DFT results

1. MgO (Fm-3m), vacancy of Mg, charge -1, spin 1/2, about C4v symmetry, nucleus: Mg with 6 O at 2.02 to 2.15 Å, 2.15 Å from the atom with the most spin, mean of 4 alike: r2SCAN on HSE06 geometries (remark: HSE06, which gave the structure, may spread the hole too far; the isotropic part lacks core polarization) ²⁵Mg Fermi contact term a_iso 1.96 MHz, axial component b of the ²⁵Mg hyperfine tensor (A_∥ = A_iso + 2b) -0.13 MHz
2. germanium: GGA-PBEsol d(Ge–Ge) for the 4 nearest Ge neighbours 2.47 Å
3. amorphous mixed oxide of indium, gallium and zinc in the atomic proportions 2:2:1, O atom (bonded to 1 In and 2 Ga; 3.40 Å from the defect) at interstitial H (charge -1; as H on metal; nearest metals Ga at 1.7 Å, Zn at 1.8 Å, Zn at 2.7 Å, Ga at 3.0 Å and Ga at 3.1 Å): r²SCAN (remark: not checked against measurements; a learned potential made the glass; usually not the lowest form at this charge; without the cell's charged background, about 0.2 eV higher per unit of positive charge; with the core hole its sign may differ) initial-state O 1s core-level binding energy shift relative to the O average in the defect-free film -0.63 eV, defect-induced initial-state shift in the O 1s binding energy of the same atom -0.20 eV
4. wurtzite AlN with Sc on 33.3% of the cation sites, (0001) film at -3% biaxial strain, one quasi-random Al32Sc16N48 cell, lowest unconstrained path found for polarization reversal in 48 formula units: HSE06 on r2SCAN+rVV10 geometries (remark: not checked against measurements) polarisation switching barrier 61.2 meV per formula unit
5. otherwise clean Si(001)-2×1 under +3.0% in-plane strain, reaction SiH2* → SiH* + H* (decomposition of an adsorbed fragment; the group's H moves to a surface Si atom that is bonded to its site) bridging neighbouring atoms of two dimers in one row (Si and Si), 2.51 nm² cell: RPBE//r2SCAN+rVV10 (remark: not checked against measurements; a bare dimer is flat rather than buckled in some state; a state with two lone dangling bonds may have a lower, spin-polarized form; on this stretched face a flat dimer may be lower; the reference surface isn't in its lowest form) energy of reaction 0.14 eV
6. amorphous mixed oxide of indium, gallium and zinc in the atomic proportions 4:2:3, H atom (neighbours Zn at 1.80 Å (which has 4 O), In at 2.04 Å (5 O); nearest O at 2.31 and 2.46 Å) at interstitial H (charge 0; as H on metal; nearest metals Zn at 1.8 Å, In at 2.0 Å, Zn at 3.1 Å, In at 3.1 Å and Zn at 3.1 Å): LAK on r2SCAN geometries (remark: a learned potential made the glass; the structure isn't a minimum in HSE06; this form is never the stable one in HSE06) l = 0 component of the spin population in the atom's PAW augmentation sphere 0.149 electrons
7. dissociation of adsorbed CH3I into adsorbed CH3 and I on the Hf/N-terminated HfN(100) surface: optB88-vdW//rev-vdW-DF2 (remark: the same calculation in rev-vdW-DF2 missed its lab check; no saddle, as the path falls straight to the products; a reactant or product has no intact minimum) apparent activation energy along the proposed path, relative to the reactant in the gas phase -0.97 eV
8. pristine Mo(110), Mo(CO)6 adsorbed on a full inhibitor layer of trimethoxy(propyl)silane (bound by Si(nPr)(OMe)3 → SiC5H13O2* + CH2O* + ½ H2; 2.0 per nm²), 1.54 nm² cell: r2SCAN+rVV10 (remark: not checked against measurements) non-dissociative adsorption energy (negative if bound) -0.56 eV
9. P21/c Hf0.5Zr0.5O2 with 6.25% of the cations replaced by Ca, charge-balanced by O vacancies at 3.12% site concentration, stress-free, one quasi-random Hf15Zr15Ca2O62 cell: LDA (remark: not checked against measurements) minimum pseudocubic lattice parameter 5.083 Å, intermediate pseudo-cubic cell parameter 5.173 Å, long-axis lattice parameter of the pseudocubic cell 5.244 Å
10. SiHCl2 surface species on an WSi2(112) slab (tetragonal, Si-terminated): r2SCAN+rVV10//rev-vdW-DF2 (remark: the same calculation in rev-vdW-DF2 missed its lab check; some starts fell apart, so it may be short-lived) formation energy w.r.t. HCl(g) + SiH4(g) + H2(g) -2.79 eV
11. Ta4N3 (#139), point defect Cu_Ta, an ordered alloy, the lowest of the inequivalent sites, rich limits set by the pure elements or spontaneous vacancies, ignoring other compounds: RPBE on r2SCAN geometries (remark: not checked against measurements) heat of solution of bulk copper at the Ta-rich limit 1.19 eV, heat of solution of bulk copper at the N-rich limit 1.11 eV
12. pristine Cu(111), reaction [C4H9S]* + Hf(MeCp)2Me(OMe) → Me* + [C4H9S]Hf(MeCp)2(OMe)* (Hf(MeCp)2Me(OMe) = methoxo(methyl)bis(methylcyclopentadienyl)hafnium) at a full inhibitor layer of butanethiol (bound by BuSH → C4H9S* + ½ H2; 6.1 per nm²), 1.48 nm² cell: rev-vdW-DF2//r2SCAN+rVV10 (remark: not checked against measurements; a product has no bond to the surface, and might desorb; a surface atom is drawn up, over an unknown barrier) adsorbed-product state energy with respect to the isolated reactants 1.00 eV
13. Cu_Co in CoSi(100) (Co/Si-terminated, site depth 0.1 Å): RPBE on rescaled rev-vdW-DF2 geometries (remark: the same calculation in rev-vdW-DF2 missed its lab check on pure metals; the clean slab may be magnetic) Cu-for-Co substitutional energy E_subst (reference states: pure solid Cu, pure ferromagnetic solid Co) 0.33 eV
14. H-terminated Si0.5Ge0.5(100)-(2×1) surface with one H per dimer atom, etch step (*Si)2(*SiH)GeH + HCl(g) → (*Si)(*SiH)GeHCl + *SiH (HCl breaking the Ge-Si back bond), at a site where one Ge atom starts bonded to H at 1.54, Si at 2.40, Si at 2.41, Si at 2.44 Å, 1.22 nm² cell: RPBE//r2SCAN+rVV10 (remark: r2SCAN+rVV10 missed its lab check on barriers; a lower path may exist; one random arrangement of the alloy; other bonds change too) energy barrier from the adsorbed state 1.79 eV, E_TS relative to the separated reactants 1.93 eV, reverse activation barrier relative to an intermediate 0.38 eV, highest overall barrier between any state and a later state on the energy profile 1.93 eV
15. aluminum nitride, point defect Si_N, net spin 2 μB at charge +3 and 3 μB at charge +2: r²SCAN (remark: one charge is never the lowest (negative U); the spin is unsure; a lower electronic state was found; one vibration describes it poorly; such barriers missed their lab check, and real ones can be far lower) Marcus activation energy for electron capture by the defect in charge state +3 0.79 eV, height of the crossing point above the initial-state minimum in the configuration coordinate diagram, hole capture at q = +2 0.20 eV, hole capture barrier from Marcus theory (initial charge state +2) 0.14 eV
16. Mo3Al (#223), H diffusing interstitially, at the highest saddle for diffusion in three dimensions, H next to 1 Al and 3 Mo: r²SCAN lower H vibrational frequency ħω normal to the jump path in a rigid host lattice 179 meV, upper local-mode energy ħω_⊥ of hydrogen transverse to the path (frozen host) 240 meV
17. InGaZnO4 (P2/m), S on O's site, with its cations ordered, on the O site with 1 Ga + 3 In neighbours at a mean 2.15 Å, net spin 1 μB at charge +5 and 0 μB at charge +4, in a metastable form at charge +4: HISS (remark: it has rearranged away from the named sites; one charge is never the lowest (negative U); an unsure charge correction) ΔQ in the one-dimensional configuration coordinate diagram (+5/+4) 3.04 amu^½ Å, maximum ionic displacement between the +5 and +4 charge states 0.38 Å
18. (101) surface of α-cristobalite SiO2 bearing 2.4 trimethylsiloxy and 2.4 OH groups per square nanometer, C atom (in C2H4O2; bonded to 3 H and C) of reacted acetic acid (turned into C3H7O2 (with CH3 from the slab, on Si)), coverage 0.61 per nm²: HSE06 ΔSCF on r2SCAN+rVV10 geometries (remark: not checked against measurements; one of several forms of this termination; other products may be lower) C 1s BE shift (reference: C attached to C and 3 H in AcOH vapor) -1.74 eV
19. gaseous BMe(OiPr), name: isopropoxo(methyl)boron: binary-encounter-Bethe (BEB) theory on Hartree-Fock orbitals with an ωB97M-V threshold (remark: not checked against measurements) electron collisional ionisation rate coefficient in a Maxwellian plasma with kT_e = 2 eV 5.4e-16 m³/s, electron collisional ionisation rate coefficient in a Maxwellian plasma with kT_e = 3 eV 3.1e-15 m³/s, electron collisional ionisation rate coefficient in a Maxwellian plasma with kT_e = 5 eV 1.7e-14 m³/s, electron collisional ionisation rate coefficient in a Maxwellian plasma with kT_e = 10 eV 9.1e-14 m³/s
20. Al3Ta (I4/mmm), interstitial Ta, Ta-Al dumbbell on Al's site, oriented about ⟨001⟩, D022 structure: PBEsol + dilute-defect thermodynamics (remark: not checked against measurements) effective defect formation energy E_f,eff from the local Arrhenius slope of concentration at 300 °C, stoichiometric compound 6.80 eV, apparent defect formation energy at 300 °C, 0.2 at.% excess Al 8.09 eV, apparent defect formation energy at 300 °C, 0.2 at.% excess Ta 5.83 eV
21. beryllium (#194), cleavage on the (10-10) plane, cut between atomic planes 1.31 Å apart: r²SCAN bonds cut per unit area of the cleavage plane 74.3 per nm², longitudinal modulus along the plane normal 325 GPa
22. the first transition state in the aqueous cleavage of the Si-F bond of Si(OH)2F-F by water, 3 further explicit waters, in pure water, associative path; at this point: Si-O forms: ωB97M-V/SMD//B3LYP-D4 Si-F Wiberg bond order (bond to the leaving group) 0.61, central Si atomic charge (IAO) 2.01 e, IAO charge q(F) of the leaving atom -0.59 e, Wiberg bond order of the Si–O bond being formed 0.19
23. an isolated pair of neutral Ga and Bi atoms, lowest electronic state found, relative to the separate atoms: scalar-relativistic r2SCAN (remark: not checked against measurements) E_int at R = 0.8 Å 570.1 eV, E_int at R = 0.9 Å 349.0 eV, E_int at R = 1 Å 215.0 eV
24. hydroxylated β-Ga2O3(010), with 5.8 terminal OH and 5.8 bridging OH per nm², band of the bend of OH bonded to Ga (the highest in wavenumber of 4 such; 2 modes per cell), 1.4 nm² cell: rev-vdW-DF2 (remark: such values missed their lab check in r2SCAN+rVV10) intensity-weighted mean harmonic frequency 1026 cm-1